Simulation summary

When a free-standing (101) slab of polar orthorhombic (Pca21) HfO$_{2}$ with 8 cation layers (polar axis: c, positive face: 1 × (O → N) per cell, negative face: 1 × (O → F) per cell, cell area: 36 Å²) is calculated with r²SCAN+rVV10 (remark: not checked against measurements), the tensile surface stress along the 5.01 Å in-plane lattice vector (compression negative) is -1.07 N/m, the transverse surface stress (90° to the 5.01 Å cell axis, tensile > 0) is 3.90 N/m and the absolute off-diagonal component of the surface stress tensor, with one axis along the 5.01 Å cell edge is 0.57 N/m.